First-principles data

formula  symmetry  system  functional  remark  surface formation energy [J/m²]
Ni5Te3 (101)  Pmmn  NSP calculation  r2SCAN  -  0.41
Ge3Si (01-11)  P3m1  -  r2SCAN  may be polar  1.25
SrCu6HgIn6O14 (12-32)  R-3  -  PBEsol  -  0.62
NiCuSn2 (10-10)  P-3m1  NSP calculation  r2SCAN  -  1.10
Hf3As2 (013)  Pnma  -  r2SCAN  -  1.44
TbCrSi  P-62m  (21-31) surface  r2SCAN  -  1.53
Cd3Sb2O6 (100)  P-1  -  r2SCAN  -  0.13
hexagonal La2O3  P-3m1  (11-22) surface  r²SCAN+rVV10  -  1.20